Calculated properties

compound & space group & case & functional & result \\
\hline
Cr$_{2}$WMoN$_{4}$ & Pmm2 & - & DFT-PBEsol & d$_{max}$ from N to its first coordination shell 2.137 angstrom \\
Ta2NS & Amm2 & -1.2% uniaxial strain along [010] & DFT-PBEsol & d$_{max}$ from N to its first coordination shell 2.293 angstrom; mean lateral strain ε$_{lat}$ 0.331 % \\
Ti$_{6}$CN$_{5}$ & P2/m & -3% uniaxial strain parallel to [010] & DFT-r2SCAN & d$_{max}$ from N to its first coordination shell 2.166 angstrom; mean lateral strain ε$_{lat}$ 0.721 % \\
γ-phosphorus(V) nitride & - & ε$_{biax}$ = -2.4% in the (001) plane & DFT-PBEsol & d$_{max}$ from N to its first coordination shell 1.720 angstrom; lattice strain Δd/d$_{0}$ of the (001) planes 0.771 % \\
Zn$_{3}$In$_{2}$Si$_{3}$N$_{8}$ & Pm & -1.5% uniaxial strain parallel to [100] & DFT-PBEsol & d$_{max}$ from N to its first coordination shell 2.064 angstrom; mean lateral strain ε$_{lat}$ 0.391 % \\
ordered Hf$_{0.75}$Zr$_{0.25}$N & C2/m & +3% uniaxial strain parallel to [010] & DFT-r2SCAN & d$_{max}$ from N to its first coordination shell 2.328 angstrom; mean lateral strain ε$_{lat}$ -0.826 % \\
ordered Sc$_{0.5}$In$_{0.5}$N & C2/m & ε$_{biax}$ = +1.5% in the (001) plane & DFT (LDA) & d$_{max}$ from N to its first coordination shell 2.345 angstrom; lattice strain Δd/d$_{0}$ of the (001) planes -0.930 % \\
InVN$_{2}$Cl$_{2}$ & Cm & ε$_{biax}$ = -1% in the (100) plane & PBE+D3(BJ) & d$_{max}$ from N to its first coordination shell 2.135 angstrom; lattice strain Δd/d$_{0}$ of the (100) planes 0.741 % \\
ordered Si$_{0.5}$Ge$_{2.5}$N$_{4}$ & Pm & ε$_{biax}$ = +0.5% in the (001) plane & DFT (LDA) & d$_{max}$ from N to its first coordination shell 1.870 angstrom; lattice strain Δd/d$_{0}$ of the (001) planes -0.430 % \\
orthorhombic NaH$_{2}$N & - & +4.5% uniaxial strain parallel to [001] & DFT-PBEsol & d$_{max}$ from N to its first coordination shell 1.035 angstrom \\
TaW3N4 & Amm2 & -1% biaxial strain in the (001) plane & DFT-PBE & d$_{max}$ from N to its first coordination shell 2.228 angstrom; lattice strain Δd/d$_{0}$ of the (001) planes 0.713 % \\
YGaAlN$_{3}$ & Cm & +0.75% uniaxial strain parallel to [001] & DFT-PBE & d$_{max}$ from N to its first coordination shell 2.007 angstrom; mean lateral strain ε$_{lat}$ -0.209 % \\
Ti$_{2}$N$_{2}$ClBr & Pmm2 & ε$_{biax}$ = +1.5% in the (001) plane & PBE+D3(BJ) & d$_{max}$ from N to its first coordination shell 2.027 angstrom; lattice strain Δd/d$_{0}$ of the (001) planes -1.220 % \\
ordered Sc$_{0.5}$Al$_{0.5}$N & C2/m & ε$_{biax}$ = +1.6% in the (010) plane & DFT-PBEsol & d$_{max}$ from N to its first coordination shell 2.286 angstrom; lattice strain Δd/d$_{0}$ of the (010) planes -0.623 % \\
Na$_{3}$BN$_{2}$ & P2$_{1}$/c & ε$_{biax}$ = +0.8% in the (100) plane & DFT-r2SCAN & d$_{max}$ from N to its first coordination shell 1.349 angstrom \\
ZrNbW$_{2}$N$_{4}$ & Pmm2 & - & DFT-r2SCAN & d$_{max}$ from N to its first coordination shell 2.292 angstrom \\
InGaN2 & Cm & -2.25% biaxial strain in the (010) plane & DFT-PBEsol & d$_{max}$ from N to its first coordination shell 2.169 angstrom; lattice strain Δd/d$_{0}$ of the (010) planes 1.955 % \\
GaAlBN$_{3}$ & Cm & at 16 GPa & r2SCAN+D3(BJ) & d$_{max}$ from N to its first coordination shell 1.827 angstrom; volume change -7.334 % \\
Al3B5N8 & Pmm2 & at 1.5 GPa & rev-vdW-DF2 & d$_{max}$ from N to its first coordination shell 1.714 angstrom; volume change -3.774 % \\
In3Ga3NAs5 & Pm & -1.6% uniaxial strain along [001] & DFT-PBEsol & d$_{max}$ from N to its first coordination shell 2.299 angstrom; mean lateral strain ε$_{lat}$ 0.365 % \\
Fe$_{2}$GaN$_{3}$ & Imm2 & ε$_{biax}$ = +1.2% in the (100) plane & DFT-PBE & d$_{max}$ from N to its first coordination shell 2.014 angstrom; lattice strain Δd/d$_{0}$ of the (100) planes -0.974 % \\
V$_{4}$Co$_{4}$N & Imm2 & - & DFT-PBEsol & d$_{max}$ from N to its first coordination shell 1.933 angstrom \\
Al5NP4 & Imm2 & +0.8% uniaxial strain along [010] & DFT-PBE & d$_{max}$ from N to its first coordination shell 2.116 angstrom; mean lateral strain ε$_{lat}$ -0.230 % \\
HfTaNb$_{2}$N$_{4}$ & C2/m & +2% uniaxial strain parallel to [100] & DFT-PBE & d$_{max}$ from N to its first coordination shell 2.382 angstrom; mean lateral strain ε$_{lat}$ -0.669 % \\
AlB$_{7}$N$_{8}$ & Cmm2 & -1% uniaxial strain parallel to [001] & PBE+D3(BJ) & d$_{max}$ from N to its first coordination shell 1.496 angstrom; mean lateral strain ε$_{lat}$ 0.158 % \\
GaAlNP & Pmm2 & ε$_{biax}$ = -1% in the (010) plane & DFT-PBE & d$_{max}$ from N to its first coordination shell 2.089 angstrom \\
Ta$_{3}$Nb$_{3}$CN$_{5}$ & Cm & ε$_{biax}$ = -1.6% in the (001) plane & DFT-PBEsol & d$_{max}$ from N to its first coordination shell 2.216 angstrom; lattice strain Δd/d$_{0}$ of the (001) planes 1.098 % \\
Ga$_{2}$NP & Pm & ε$_{biax}$ = -2% in the (100) plane & DFT-PBEsol & d$_{max}$ from N to its first coordination shell 2.204 angstrom; lattice strain Δd/d$_{0}$ of the (100) planes 1.618 % \\
Ta2Nb2CN3 & Cm & +3% uniaxial strain along [100] & DFT-r2SCAN & d$_{max}$ from N to its first coordination shell 2.336 angstrom; mean lateral strain ε$_{lat}$ -1.009 % \\
Y$_{6}$ScGaN$_{8}$ & C2/m & +3% uniaxial strain parallel to [010] & DFT-PBEsol & d$_{max}$ from N to its first coordination shell 2.432 angstrom; mean lateral strain ε$_{lat}$ -0.794 % \\
boron nitride & Fmm2 & ε$_{biax}$ = -3.6% in the (010) plane & rev-vdW-DF2 & d$_{max}$ from N to its first coordination shell 1.397 angstrom; lattice strain Δd/d$_{0}$ of the (010) planes -0.411 % \\
wurtzite-derived zinc silicon nitride & - & +0.5% uniaxial strain parallel to [100] & DFT-r2SCAN & d$_{max}$ from N to its first coordination shell 1.753 angstrom; mean lateral strain ε$_{lat}$ -0.118 % \\